r²SCAN predicts that antimony replacing cobalt in C15 NbCo2 (25% Sb) has a N(E) within ~0.4 eV of E_F of 1.182 states/eV per atom.